We ran r2SCAN+rVV10 on GeSiB23As23 in Cm and found that its magnetic moment is 0.0 μB/atom.

When Ni5Al6O14 in Cmmm is calculated with r2SCAN, the largest atomic moment is 1.60 μB, the magnetisation is 0.00 T and the lead of parallel spins over the best other order is -125 meV per magnetic atom.

We ran r2SCAN on SrNb₂CN₂ in P6₃/mmc and found that its bulk modulus is 222 GPa.

When Na₂Zn₁₅Al₂ in R-3m (wavelength: 633, thickness: 10) is calculated with PBEsol, from the optical spectrum, the plasma energy of the free electrons is 5.13 eV.

We ran a photodiode's simulation (drift-diffusion, with HSE06's gap and carriers and r2SCAN's spectrum) on RbZnInAs₂ in Pnma (wavelength: 940, thickness: 600, diameter: 5, bias: 1.2, gap: HSE06, bands: hse06) and found that its photodiode bandwidth is 46.57 GHz, its quantum efficiency at 940 nm is 79 %, its bandwidth-efficiency product is 36.84 GHz and its saturation current density is 17720.2 A/cm².

We ran r2SCAN on La₃Ni₃Si₇ in Amm2 and found that its least Grüneisen parameter of a zone-centre line above 50 cm⁻¹ is 0.89, its highest zone-centre line's Grüneisen parameter is 1.51, its highest zone-centre line's slope with pressure is 4.90 cm⁻¹ per GPa, its highest vibration at Γ, without the longitudinal shift is 373 cm⁻¹, its highest Raman-active line's slope with pressure is 4.90 cm⁻¹ per GPa and its bulk modulus under hydrostatic pressure is 115 GPa.

We ran r2SCAN on the (100) surface plane of TlPaO₃ in Pm-3m (remark: may be polar) and found that its surface energy is 1.3 J/m2.

We ran r2SCAN+U on WO₃ in P2₁/c and found that its formation energy is -2.2 eV/atom. In the lab, WO3 (yellow, P21/c) shows a formation enthalpy of -840 kJ/mol, or -2.18 eV/atom (298 K).